First-principles data

Within r2SCAN meta-GGA, K4BiIn3O8 (space group R-3m) is found to have an E_above_hull of 48 meV per atom, an atomization energy per atom of 3.91 eV/atom, a volumetric mass density of 5.71 g/cc and an energy of formation including the spin-orbit interaction of -1.657 eV/atom.
ZrPdCuIn (space group F-43m) was studied in r2SCAN meta-GGA, where its average QTAIM charge of Zr equals 1.58 e, its average QTAIM charge of Pd equals -1.17 e, its average QTAIM charge of Cu equals -0.52 e and its average QTAIM charge of In equals 0.11 e.